Simulation summary

Calculations on an additional Cl atom in a-Ta$_{50}$C$_{25}$N$_{25}$ (no ZPVE, mean of per-cell values) with PBEsol on rescaled r2SCAN geometries (remark: not checked against measurements; a site's energy may be too low, if the glass itself settled; a most stable site has a host atom moved to another place, and a lower one may have been missed; the glass itself settled at a site, which makes this unsure; for H in metallic glasses such barriers are mostly above the measured ones; a learned potential made the glass) yield an activation energy for diffusion Q$_d$ of 4.48 eV.

With r2SCAN with a full core hole, we obtain for an O atom (neighbours Zn at 2.00 Å (which has 4 O), Zn at 2.03 Å (5 O), In at 2.13 Å (5 O), In at 2.19 Å (5 O)) in amorphous indium zinc oxide with an atomic In:Zn ratio of 1:2 (pristine, quenched model 3, 1 eV broadening, energies calibrated against the measured ZnO peak) (remark: not checked against measurements; a learned potential made the glass) an O K-edge XAS peak cross-section (1st of 3 peaks) of 1.10 Mb, a maximum cross-section σ$_{max}$ of O K-edge absorption peak 2 of 3 of 0.82 Mb and an O K-edge XAS peak height (absolute cross section, 3rd of 3 peaks) of 0.42 Mb.

With HSE06 on r2SCAN geometries, we obtain for a periodically ordered alloy containing 1 Si_In per 8 In lattice sites in indium phosphide (F$\bar{4}$3m) (charge-neutral In$_7$SiP$_8$ cell with F$\bar{4}$3m symmetry, sheared on the (111) plane in the [11$\bar{2}$] direction, remaining stresses relaxed to zero) (remark: not checked against measurements; earlier instabilities weren't tested) an ideal shear strength (estimated at the r2SCAN peak strain) of 3.91 GPa.

With binary-encounter-Bethe (BEB) theory on G0W0 levels//ωB97X-D3(BJ), we obtain for gaseous SiCl3(OCH2CF3) (name: trichloro(2,2,2-trifluoroethoxy)silane) (remark: not checked against measurements) an electron-impact total ionization cross section (TICS) at 15 eV of 1.25 Å², an electron-impact total ionization cross section (TICS) at 20 eV of 5.07 Å², an electron-impact total ionization cross section (TICS) at 30 eV of 11.6 Å², an electron-impact total ionization cross section (TICS) at 50 eV of 18.0 Å², an electron-impact total ionization cross section (TICS) at 70 eV of 19.9 Å² and an electron-impact total ionization cross section (TICS) at 100 eV of 20.0 Å².

With r2SCAN+rVV10, we obtain for the etch step (*Si)GeH2(OH) + HF(g) + H2O(g) → *SiH + GeH2F(OH)(g) + H2O(g) (HF breaking the last Ge-Si back bond, with H2O as the proton's relay) on H-terminated Si(111) (one H per surface Si atom) (periodic slab with a lateral area of 1.15 nm²) (remark: the reference surface relaxed to a lower form) a zero-point correction ΔE$_{ZPE}$ to the adsorption energy of the co-adsorbed reactant pair of 0.18 eV and a zero-point energy correction to the reaction energy from separated reactants to separated products of 0.00 eV.

Calculations on Sn-doped InSb (F-43m, 9.0×10²⁰ cm⁻³, 6.25% of In sites substituted) (without spin-orbit coupling, r2SCAN+rVV10 cell size and shape kept as before doping, periodically spaced neutral dopants) with DFT-r2SCAN (remark: not checked against measurements; the sampled k-points may miss some valleys) yield an E$_F$ − E$_{CBM}$ of the pure host at equal electron concentration with a homogeneous compensating background charge of 1.076 eV.

Calculations on an N dangling bond (two Si back-bonds) carrying added H in the interface region of Si$_3$N$_4$ on polar GaN (amorphous Si$_3$N$_4$ on GaN(000$\bar{1}$) (N face), interface no. 2, 2.5 Å from the interface into the Si$_3$N$_4$) with HISS (remark: one site in one model; a lower structure may be missing; not checked against measurements) yield an energy cost of removing the bound H as a free atom with E$_F$ at mid-gap of GaN of 4.10 eV and a H binding energy E$_b$ (free-atom reference, positive if bound, E$_F$ at the GaN CBM) of 2.59 eV.

Calculations on an O atom (bonded to 1 In and 3 Zn; 3.61 Å from the defect) at an O vacancy holding one H (charge -1; as H on metal; the missing O was bonded to 1 In and 3 Zn; nearest metals Zn at 2.0 Å, Zn at 2.2 Å, In at 2.2 Å, Zn at 2.4 Å and Zn at 3.2 Å) in In-Ga-Zn oxide (amorphous, 2:1:3 metal atomic ratio) with DFT-r2SCAN (remark: not checked against measurements; a learned potential made the glass; it may ionize in a larger cell; metals trap two of the electrons, and in HSE06 such forms are almost never as stable as charge +1; without the cell's charged background, about 0.2 eV higher per unit of positive charge; with the core hole its sign may differ) yield an initial-state ΔBE(O 1s) vs. the O mean in the defect-free film of -0.45 eV and a change in the atom's initial-state O 1s binding energy on introducing the defect of 0.15 eV.

With ωB97M-V/C-PCM//B3LYP-D4, we obtain for the aqueous cleavage of the In-O bond of InF2(H2O)-OIn(OH)2(H2O) (a cluster model of In2O3) by acid hydrolysis with H3O⁺ (3 further explicit waters, etchant at 1 mol/L, hydrolysis) (remark: this method missed its lab check; the metal has fewer neighbors than in many solids, so may react far more easily than its film; the metal may hold too few waters; ωB97M-V's barriers on metals are below measured ones; forms with a further bridge, which can be much lower, were left out) a Δ‡G at 25 °C (greatest increase from the reactants or any preceding local minimum) of 52.7 kJ mol⁻¹ and a log10(k$_{Eyring}$/s⁻¹) per bond at 25 °C with 1 mol/L etchant of 3.6.

With transition-state theory with Eckart tunneling on ωB97M-V//ωB97X-D3(BJ), we obtain for the bimolecular gas-phase exchange Sn(CH$_3$)$_4$ + SiCl(CH$_3$)$_3$ → Sn(CH$_3$)$_3$Cl + Si(CH$_3$)$_4$ (remark: not checked against measurements) a log10 P$_{rxn}$ (per collision, T = 100 °C, high-pressure limit) of -33.2, a log10 P$_{rxn}$ (per collision, T = 200 °C, high-pressure limit) of -27.4, a log10 P$_{rxn}$ (per collision, T = 300 °C, high-pressure limit) of -23.6 and a log10 P$_{rxn}$ (per collision, T = 400 °C, high-pressure limit) of -20.9.

Calculations on the gas-phase reaction LaCp2(NHMe) → LaCp2 + NHMe with a collision-limit estimate on ωB97M-V//PBE0-D3(BJ) (remark: not checked against measurements) yield an upper bound on log10(k∞/s⁻¹) at 200 °C of -21.5, an upper bound on log10(k∞/s⁻¹) at 300 °C of -14.3 and an upper bound on log10(k∞/s⁻¹) at 400 °C of -9.3.

With r2SCAN+rVV10//rev-vdW-DF2, we obtain for the reaction Al(CH$_3$)$_2$Cl$_2$* → Al(CH$_3$)Cl$_2$* + CH$_3$* on Al/Cu-terminated θ-CuAl$_2$(101) (remark: this method puts whole depositions too far uphill) a reaction energy at infinite separation of the adsorbed species of -0.56 eV.

Calculations on a Si atom (in H8NSi3; bonded to 3 H and N; Si-N 1.78 Å) of reacted trisilylamine (split into H8NSi3 (on Ga and O) and H (on Ga)) on bare (010) β-Ga$_2$O$_3$ (surface coverage 0.73 nm⁻²) with r2SCAN on r2SCAN+rVV10 geometries (remark: the surface is metastable, as it has a lower form; other products may be lower) yield a Bader atomic charge q(Si) in the electronic ground state of 2.71 e, a Bader charge on Si in the core-hole state, including the charge of the hole of 2.01 e and a core-hole-induced increase in the adsorbate's Bader electron count (overestimates CT) of 0.24.

With LAK on r2SCAN geometries, we obtain for an O atom (bonded to 2 Ga and 2 Zn; 3.33 Å from the defect) at an O vacancy holding two H (charge +2; as one H on metal and a hydroxyl; the missing O was bonded to 2 Ga and 1 Zn; nearest metals Ga at 1.9 Å, Ga at 1.9 Å, Ga at 3.5 Å, Zn at 3.8 Å and Ga at 3.8 Å) in amorphous gallium zinc oxide with an atomic Ga:Zn ratio of 1:1 (remark: such values missed their lab check; a learned potential made the glass; includes a lasting rearrangement of the glass) a ¹⁷O quadrupolar coupling constant C_Q of -3.86 MHz.

Calculations on a periodically ordered alloy containing 1 In_Ru per 16 Ru lattice sites in ruthenium (P6$_3$/mmc) (cell formula Ru$_{15}$In, SG P$\bar{6}$m2, charge 0, tensile axis [0001], other σ$_{ij}$ = 0) with DFT-r2SCAN (remark: run without spin, though a magnetic state lies lower at the highest stress) yield a deformation energy ΔE at 1% strain in tension of 1.9 meV atom⁻¹, a deformation energy ΔE at 2.5% strain in tension of 11.9 meV atom⁻¹, a deformation energy ΔE at 5% strain in tension of 45.1 meV atom⁻¹, a deformation energy ΔE at 7.5% strain in tension of 94.6 meV atom⁻¹, a deformation energy ΔE at 10% strain in tension of 153.6 meV atom⁻¹ and a deformation energy ΔE at 12.5% strain in tension of 215.1 meV atom⁻¹.

Calculations on Ir incorporated on the Zn sublattice in inverse spinel zinc orthostannate (P4$_1$22) (Wyckoff 4a site, 6-fold coordinated by O, mean neighbour distance 2.13 Å) with r2SCAN with HSE06 band edges yield a ZPL (e⁻ capture at q = +2) of 1.77 eV, a Franck-Condon shift d$_{FC}$ for capture of an electron by a center of charge +2 of 0.66 eV, an average phonon energy for electron capture in charge state +2 of 65 meV, a lower-bound Huang-Rhys factor for capture of an electron by the defect with charge +2 of 10.3, a classical electron capture barrier ΔE$_b$ (initial charge +2) of 0.46 eV and a spectral width of the emission at room temperature (e⁻ capture, initial q = +2) of 0.53 eV.